{"compound": "RbCdYBr3Cl3", "space_group": "P1, No. 1", "method": "LDA", "remark": "doubtful: it includes the strain energy of another functional's geometry", "energy of mixing ΔE_mix (reference states: RbCdYBr6 and RbCdYCl6, both in space group P312) [meV/atom]": -1.673}